First-principles data

HSE06-D3(BJ)//r2SCAN+rVV10 with a CCSD(T) cluster correction gives the etch step (*NH)SiF2(CH3) + HCl(g) → *NH2 + SiClF2(CH3)(g) (HCl breaking the last Si-N back bond) on OH-terminated SiO₂(101) (α-cristobalite, single silanols, 4.9 OH nm⁻²) (periodic slab with a lateral area of 1.63 nm²) (remark: r2SCAN+rVV10 missed its lab check on barriers; a higher saddle may lie on the way; the saddle covers only a later part of the step; the saddle covers only part of the step) a reverse activation barrier with respect to the adsorbed final state of 0.62 eV.
r2SCAN + T-matrix and Boltzmann transport predicts that a Sn-on-P substitution (Sn_P) in zinc-blende AlP (F4̄3m) (q = +1, S = 2/2, without phonon–carrier scattering, n_def = 1×10²⁰ cm⁻³) (remark: this method missed its lab check on dopants that give free carriers; the defect's scattering is probably a little low; leaves out scattering by the defect's spin or reorientation; rough, as its electronic state depends on the k-points) has a decrease in the lattice contribution to the thermal conductivity at 300 K of 73 % and a defect-induced thermal resistivity at 300 K of 26 m K/kW.
rev-vdW-DF2 predicts that CH₂CH on aluminum-terminated D0₂₃-structured ZrAl₃(110) has a net QTAIM charge on the adsorbate of -1.09 e, a ΔWF on adsorption, 1.47 nm² per adsorbate of -0.16 eV and a largest harmonic frequency of the adsorbed species of 3081 cm-1.
HSE06 predicts that a Te-on-O substitution (Te_O) in corundum (Al₂O₃) (spin-polarized, total moment 1 μB at charge state +5 and 0 μB at charge state +4, not the lowest-energy structure but a metastable one at charge state +4) (remark: it has rearranged away from the named sites; an unsure charge correction) has a (5+/4+) thermodynamic transition level above the valence band edge of 1.91 eV and a (5+/4+) thermodynamic transition level below the conduction band edge of 6.20 eV.
DD-PBE0 on HSE06 geometries predicts that a Li–Be defect pair (Li_Ga–Be_Ga) in beta-Ga₂O₃ (charge -2, spin 1/2, on the Ga site with 4 O at a mean 1.84 Å and the Ga site with 6 O at a mean 2.00 Å, about C1 symmetry, nucleus: Be with 4 O at 1.63 to 1.74 Å, part of the defect, 1.69 Å from the atom with the most spin) has an isotropic part of the beryllium-9 hyperfine coupling tensor of 3.98 MHz, an axial hyperfine constant (A∥ − a_iso)/2 of the ⁹Be nucleus of -1.45 MHz, a quadrupole interaction constant eQV_zz/h for ⁹Be of 0.61 MHz and a site spin magnetisation (Voronoi-cell integration) of -0.009 electrons.
RPBE//rev-vdW-DF2 gives Hf(NH₃)I₄* dissociation to Hf(NH₃)I₃* + I* on the HfN(100) surface exposing both Hf and N an activation energy (Ea) relative to the adsorbed reactant state of 0.47 eV.
HSE06 on r2SCAN geometries predicts that a Zn atom (neighbours O at 1.95, 1.96 and 1.99 Å; nearest metal Zn at 2.86 Å; 1.96 Å from the defect) at an O vacancy with one H 2.1 Å away (charge 0; as H on metal; the missing O was bonded to 4 Zn; the metals nearest to the vacant site are Zn at 1.9 Å, Zn at 2.0 Å, Zn at 2.1 Å, Zn at 2.4 Å and Zn at 2.7 Å) in amorphous In-Zn-O with In:Zn = 1:5 (remark: not checked against measurements; a learned potential made the glass; it may ionize in a larger cell; the isotropic part lacks core polarization; this form is never the stable one in HSE06) has a contact hyperfine coupling to the Zn-67 nucleus of 175 MHz, a smallest-magnitude principal value of the ⁶⁷Zn hyperfine tensor of 167 MHz, an intermediate-magnitude ⁶⁷Zn A-tensor principal component of 168 MHz and a principal ⁶⁷Zn hyperfine coupling constant of largest magnitude of 188 MHz.
ωB97M-V//r2SCAN+rVV10 gives the reaction In(OiPr)2* + F* + iPrOH(g) → In(OiPr)3* + HF(g) at a top In atom (originally bonded to 3 O and 3 F) on fluorinated bixbyite In2O3(111), with 3.4 F per nm² (1.78 nm² cell) (remark: not checked against measurements; a state may be metastable) a ΔE_rxn for the ligand-uptake step of 0.08 eV.
r2SCAN gives a S–Be defect pair (S_P–Be_In) in zinc-blende InP (F4̄3m) (charge 0, atom: Be with 3 P at 2.22 Å and 1 S at 2.36 Å, part of the defect) a net Bader charge on Be in the ground state of 1.58 e.
r2SCAN predicts that an O atom (bonded to 2 In and 2 Ga; 3.36 Å from the defect) at interstitial H (charge -1; as a hydroxyl; nearest metals Ga at 2.6 Å, Ga at 2.6 Å, Ga at 2.7 Å, Ga at 2.8 Å and Ga at 3.0 Å) in amorphous In-Ga oxide (In:Ga = 1:5) (remark: not checked against measurements; a learned potential made the glass; metals trap two of the electrons, and in HSE06 such forms are almost never as stable as charge +1; includes a lasting rearrangement of the glass; without the cell's charged background, about 0.2 eV higher per unit of positive charge; with the core hole its sign may differ) has a ΔEB(O 1s, initial state) with respect to the pristine-film O average of -0.48 eV and an initial-state O 1s core-level shift (CLS) from the same atom's binding energy in the pristine structure of 0.13 eV.
LAK on r2SCAN geometries predicts that a Zn atom (bonded to 4 O; 3.96 Å from the defect) at interstitial H (charge -1; as H on metal; nearest metals Ga at 1.6 Å, Zn at 2.2 Å, Ga at 2.5 Å, Zn at 2.9 Å and Zn at 3.0 Å) in amorphous Ga-Zn-O with Ga:Zn = 1:1 (remark: such values missed their lab check; a learned potential made the glass; usually not the lowest form at this charge) has a nuclear quadrupole coupling constant C_Q of ⁶⁷Zn of -14.1 MHz.
ωB97X-D3(BJ) gives the gas-phase ligand exchange PtCl2(CO)2 + Ga(CH3)3 → Pt(CH3)Cl(CO)2 + Ga(CH3)2Cl a molar reaction entropy ΔrS at T = 298 K and p = 1 bar of 9.3 J/(mol K) and a vibrational zero-point term in ΔrH of 4.4 kJ/mol.
r2SCAN+rVV10 predicts that a free-standing (110) film of 4 cation layers cut from rutile (P42/mnm) SnO2 (2×1 cell, with 2 NH3 taken up on each face per 43 Å² cell) (remark: not checked against measurements) has an interlayer spacing between cation layers 1 and 2 (numbered from the surface, averaged over both faces) of 3.363 Å and an interlayer spacing between cation layers 2 and 3 (numbered from the surface, averaged over both faces) of 3.358 Å.
r2SCAN molecular dynamics predicts that one impact of a neutral 25 eV Ar atom on W(110) loaded with 14.2 F per nm², starting from the bare surface (along the normal, aimed 0.1 Å from the highest W atom, closest distance of the line 1.27 Å to F 1.6 Å above the top and 1.48 Å to F 1.6 Å above the top, with the slab at 0 K, depths taken from the host's highest atom, positive beneath, negative above) (remark: one trajectory, not a mean) has a projectile KE after 1.2 fs of 25.02 eV, a projectile KE after 7.1 fs of 24.84 eV, a projectile KE after 13 fs of 23.20 eV, a projectile KE after 20.4 fs of 14.81 eV, a projectile KE after 31.1 fs of 3.11 eV and a projectile KE after 35.6 fs of 0.47 eV.
r2SCAN molecular dynamics gives one impact of a neutral 50 eV Ar atom on F-Si(100)(2×1) with one Si-F bond on each dimer atom (75° from the surface normal, b = 1.24 Å from F (1.5 Å above the top) and b = 0.74 Å from F (1.5 Å above the top), T_slab = 0 K, depth below the uppermost host atom, negative above) (remark: one trajectory, not a mean) a depth z of the projectile 0.8 fs into the simulation of -4.26 Å, a depth z of the projectile 5 fs into the simulation of -4.09 Å, a depth z of the projectile 9.2 fs into the simulation of -3.93 Å, a depth z of the projectile 13.4 fs into the simulation of -3.76 Å, a depth z of the projectile 17.6 fs into the simulation of -3.60 Å and a depth z of the projectile 21.8 fs into the simulation of -3.45 Å.
DD-r2SCAN predicts that a F–Be defect pair (Fᵢ–Be_Ga) in wurtzite GaN (P6₃mc) (ground-state configuration in each charge state) (remark: the pair may not be bound; not checked against measurements) has a lowest of the three principal elastic dipole components, charge -2, Fermi level pinned to the VBM (positive = lattice dilation) of -0.2 eV, an elastic dipole tensor, middle principal component, q = -2, EF at VBM, positive if the defect expands the lattice of 2.1 eV and a largest principal value of the elastic dipole tensor in charge state -2 with the Fermi level at the VBM (positive for lattice expansion) of 20.2 eV.
rev-vdW-DF2//r2SCAN+rVV10 predicts that the ligand transfer F* + TiCl4 → Cl* + TiFCl3, which hands Cl to a top Hf atom (originally bonded to 5 F and 3 O; already with 1 Cl in place of as many F) on fluorine-terminated m-HfO₂(1̄11) with a F surface density of 18.3 nm⁻² (lateral cell area of 1.31 nm²) (remark: not checked against measurements; the starting surface has a lower form; the surface is metastable, as it has a lower form) has a ΔE of the deepest bound state found vs. the separated reactants of -0.75 eV.
r2SCAN on r2SCAN+rVV10 geometries gives intact adsorbed HNEt2 on clean Ru(0001) (adsorbed at an areal density of 0.99/nm²) a work function after adsorption of 3.77 eV.
RPBE//rev-vdW-DF2 gives the reaction SiH2F2* → SiHF2* + H* on Ir(100) (remark: it probably has a faster way to split; no saddle, as the path falls straight to the products; a reactant or product has no intact minimum) a top of the proposed energy profile, with the gas-phase reactant as the zero of energy of 0.10 eV.
PBEsol gives randomly placed Ti atoms on Si sites in TiSi (Pnma) (3.1 per 100 lattice sites, or 6% of the Si sites, begun with parallel moments) (remark: relaxed without spin) a magnetic moment magnitude averaged over atoms of 0.00 μB and a max. abs. site magnetic moment of 0.09 μB.
DD-r2SCAN predicts that a vacancy–La defect pair (V_O–La_Zr) in HfZrO₄ (Pc) (O site, 1 Hf + 2 Zr neighbours at a mean 2.11 Å, net moment 0 μB at charge +1 and 1 μB at charge 0) (remark: the host also self-traps holes; such barriers missed their lab check, and real ones can be far lower) has an activation barrier for capture of a hole at charge 0, Marcus model of 2.12 eV.
r2SCAN predicts that ZrN (Fm-3m) (in shear on (001) along [100], other stresses relaxed) has a true (Cauchy) shear stress when sheared by 35% of 30.0 GPa.
HSE06 on r2SCAN geometries gives an O atom (bonded to 1 In and 3 Zn at 1.99 to 2.23 Å) in amorphous In-Zn-O with In:Zn = 1:2 (undefected host, quenched structure no. 7) (remark: such values missed their lab check; a learned potential made the glass) an electric quadrupole coupling constant C_Q of the O-17 nucleus of 2.02 MHz.
PBEsol on r2SCAN geometries gives vacancy-mediated migration of Sn in Ni₂Al₃ (P3̄m1) (replacing aluminum, with an aluminum-site vacancy as its partner) (remark: not checked against measurements; an upper bound; activation energies built on it missed their lab check) a migration barrier within the (001) plane of 1.20 eV, an upper-bound activation energy for migration in three dimensions of 1.74 eV and a maximum saddle-point energy of the dopant-moving jumps, with the lowest dopant–vacancy pair as zero of 0.84 eV.
r2SCAN predicts that Mn substituting for Ti at the coincidence interface of C54 TiSi2(001) with bcc Ta(110) (one solute atom per 1.18 nm², matched at 6:15 surface cells, rotated by 10.7°, Ta strained by 1.6% and 0.2%, with a the shortest axis and c the longest) (remark: not checked against measurements; an idealized interface, with no sites tried inside the Ta) has a ΔE_seg for the lowest-energy segregation site, bulk TiSi₂ substitutional reference (negative = attractive) of -0.82 eV.
harmonic transition-state theory on optB88-vdW//rev-vdW-DF2 predicts that the reaction Ni(dmap)2* → Ni(dmap)* + dmap* on Ni/Si-terminated NiSi(111) precovered with 3.9 CH3 per nm² (1.54 nm² cell, dmap: 1-dimethylamino-2-propoxide) (remark: the same calculation in rev-vdW-DF2 missed its lab check on clean surfaces' barriers; a bond is so stretched that an adsorbate may be little more than its pieces; the barrier may be far too high, as the path may not begin at the reactant's lowest pose; the saddle has no imaginary mode on a rigid slab; the layer rearranges into a higher form than its reference, and a lower one may exist; DFT didn't follow the whole path; may be too fast, as any rise to the separated fragments isn't counted) has a log10 kf(200 °C) in s⁻¹ of -9.5, a log10 kf(300 °C) in s⁻¹ of -5.7 and a log10 kf(400 °C) in s⁻¹ of -3.0.
PBEsol predicts that the band of the N-H stretch of hydrogen-bonded NH bonded to Mo and Si (one mode per cell) at the reacting site after the step N-H* + Mo(NtBu)2(NMe2)2 → N-Mo(NtBu)2(NMe2)* + HNMe2 on β-Si₃N₄(0001) (NH₂: 6.0 nm⁻², NH: 6.0 nm⁻²) (lateral cell size 1.5 nm²) (remark: the product may have lower forms) has a mean bond length ⟨r⟩ of the stretching bonds of 1.043 Å.
optB86b-vdW on r2SCAN geometries gives vacancy-mediated migration of Nb in RhAl (Pm3̄m) (replacing aluminum, with an aluminum-site vacancy as its partner) (remark: not checked against measurements; activation energies built on it missed their lab check) an activation energy for migration in three dimensions of 2.87 eV and a maximum saddle-point energy of the dopant-moving jumps, with the lowest dopant–vacancy pair as zero of 2.87 eV.
harmonic transition-state theory on RPBE//rev-vdW-DF2 predicts that COH* → OH* + C* on Al/Cu-terminated θ-CuAl₂(101) has a log10 kf(200 °C) in s⁻¹ of 11.9, a log10 kf(300 °C) in s⁻¹ of 12.2 and a log10 kf(400 °C) in s⁻¹ of 12.3.
PBEsol on r2SCAN geometries predicts that amorphous Ru₈₀P₂₀ with one Ru atom replaced by Sb (site-averaged) (remark: not checked against measurements; a learned potential made the glass; sites were chosen for an easy hop of the host's atom) has an attractive interaction energy with a neighbouring Ru vacancy (negative if repulsive) of 0.63 eV.
r2SCAN+rVV10//rev-vdW-DF2 predicts that the reaction CoCp(CO)2* → Co(cyclo[CCHCHCHCH])(CO)2* + H* on Co/Si-terminated CoSi(100) precovered with 20.5 Co per nm² (1.56 nm² cell) (remark: the same calculation in rev-vdW-DF2 missed its lab check on clean surfaces' barriers; the energy of spin polarization is rev-vdW-DF2's; a pose with a barely broken bond is lower; an adsorbate's ring lies on the surface, and has nearly left its metal; an adsorbed state may be short-lived; it may split as it lands; the slab's lower magnetic state isn't used) has an activation energy (Ea) relative to the adsorbed reactant state of 0.37 eV.
RPBE//rev-vdW-DF2 predicts that the reaction ScBr3* + Al* → ScBr2* + AlBr* on Al/Sc-terminated Al3Sc(111) precovered with 16.4 Al per nm² (simulation cell of 1.16 nm² in the surface plane) (remark: the surface itself rearranges; the layer rearranges into a lower form than its reference; an adsorbed state may be short-lived) has a ΔE‡ from the separately adsorbed reactants of 0.77 eV.